Calculated properties

transition-state theory on optB88-vdW//r2SCAN+rVV10 run on amorphous SiO2 with 4.1 OH per nm², tetrakis(dimethylamido)zirconium adsorbed on a full inhibitor layer of acetic acid (bound by AcOH + OH* → C2H3O2* + H2O; 3.4 per nm²), 1.45 nm² cell (remark: not checked against measurements; one patch of a glass that a learned potential made; the slab has a lower form; with estimated vibrations) finished: Arrhenius activation energy Ea,des for desorption of the intact molecule, T = 250 °C = 1.18 eV, 150 °C rate constant for desorption as the intact molecule, as log10(k/s⁻¹) = 8.1, 250 °C rate constant for desorption as the intact molecule, as log10(k/s⁻¹) = 10.8, 350 °C rate constant for desorption as the intact molecule, as log10(k/s⁻¹) = 12.6
r2SCAN+rVV10 run on Ta(110) under 3% of biaxial tension finished: electron work function = 4.86 eV